Calculated properties

BaAg2SnTe2SSe (space group P1)
functional: DFT-HSE06
remark: doubtful: it includes the strain energy of another functional's geometry
alloy formation enthalpy from the P1 parent compounds BaAg2SnS3Se and BaAg2SnTe3Se: 12.86 meV per atom